First-principles data

Calculations on tetragonal AuCu₂Zn [I4̄m2] with HSEsol yield a volume of 13 Å³/atom. Calculations on Mg2CdI6 [C2/m] with vdW-DF-C09 yield a volume of 34 Å³/atom.